Calculated properties

formula & symmetry & system & functional & surface energy [J/m²] \\
\hline
(20-1)-oriented SbI surface & C2/m & - & r2SCAN+rVV10 & 0.18 \\
K2TeCl6 & P21/c & (011) surface & r2SCAN+rVV10 & 0.16 \\
TmMn6Sn6 & P6/mmm & (10-10) surface & DFT-r2SCAN & 0.94 \\
(0001)-oriented Al2CaAs2O7 surface & R32 & - & DFT-r2SCAN & 0.82 \\
(211)-oriented PdNi2Th2 surface & P4/mbm & spin-unpolarized & DFT-r2SCAN & 1.31 \\
(100)-oriented ZnCu2Se2S surface & Cmc2_1 & - & DFT-r2SCAN & 0.45 \\
(010)-oriented RuCuO4 surface & Pnc2 & - & DFT-r2SCAN & 0.85 \\
(140)-oriented Ni2Ti4As3 surface & Amm2 & spin-unpolarized & DFT-r2SCAN & 1.61 \\
Ti4Ni4Ge7 & I4/mmm & (310) surface, no spin & DFT-r2SCAN & 1.60 \\
(111)-oriented Th2B2C3 surface & Pnnm & - & DFT-r2SCAN & 1.17 \\
(130)-oriented Ni7Mg2 surface & C2/m & - & DFT-PBEsol & 1.98 \\
(100)-oriented CdS2O3·2H2O surface & P2_1/c & - & r2SCAN+rVV10 & 0.26 \\